Computed values

GdCrSeO6 (space group P-31c) by r2SCAN+U => principal component of the electric field gradient at the gadolinium site -12.2 ×10²¹ V/m², EFG asymmetry parameter η at the Gd site 0.00, absolute value of eQV_zz/h at the gadolinium nucleus 375 MHz, highest-frequency Gd NQR line 187 MHz, principal component of the electric field gradient at the chromium site 1.64 ×10²¹ V/m², EFG asymmetry parameter η at the Cr site 0.03
Cr8Ir (space group I4/mmm) by r2SCAN => atomic volume 13 Å^3/atom